Calculated properties

Task: estimate the SevenNet-0 (machine-learned potential) result for YBiO2Cl2 [P4mm] (1 + 1 superlattice).
Answer: θ_D from the mean sound velocity 273.9 K

Task: estimate the PET-OMAD-S (machine-learned potential) result for PdPtGeSi [Pm] (1 + 1 superlattice).
Answer: compression modulus 157 GPa

Q: What does DFT (PBE) give for TaAgS2 [P63mc]?
A: The average volume per atom is 18 Å3/atom.

Task: estimate the PBE+D3(BJ) result for V2SSeTe2 [P3m1].
Answer: calculated density 6.232 g/cm^3, mean nearest-neighbour (NN) spacing 2.501 Å, a-axis length 3.376 Å, c-axis length 12.63 Å and average nearest-neighbor distance around V (CN = 6) 2.550 Å